{"compound": "wurtzite-phase Al0.75Sc0.25N (0001) layer between two grounded Si-terminated NiSi2 (111) contacts", "system": "8 cation planes thick, ordered alloy with zigzag chains of the rarer cation, fluorite-type NiSi2 strained to fit the film, abrupt single-domain model, at the interface that the polarization points toward", "method": "r2SCAN+rVV10", "remark": "not checked against measurements", "Al(film)–Si(electrode) contacts per unit interface area [per nm²]": 8.4, "d_min(Al_film–Si_electrode) [Å]": 2.59, "average Al(film)–Si(electrode) bond length [Å]": 2.61, "Sc(film)–Ni(electrode) contacts per unit interface area [per nm²]": 2.8, "d_min(Sc_film–Ni_electrode) [Å]": 2.88, "average Sc(film)–Ni(electrode) bond length [Å]": 2.88}
{"compound": "a shorted capacitor of wurtzite AlN (0001) between WSi2(110) electrodes", "system": "8 cation planes thick, tetragonal WSi2 strained to fit the film, abrupt single-domain model, at the interface that the polarization points toward", "method": "r2SCAN+rVV10", "remark": "not checked against measurements; an electrode reconstructed", "Al(film)–Si(electrode) contacts per unit interface area [per nm²]": 8.0, "d_min(Al_film–Si_electrode) [Å]": 2.51, "average Al(film)–Si(electrode) bond length [Å]": 2.69, "Al(film)–W(electrode) contacts per unit interface area [per nm²]": 10.7, "d_min(Al_film–W_electrode) [Å]": 2.68, "average Al(film)–W(electrode) bond length [Å]": 3.01}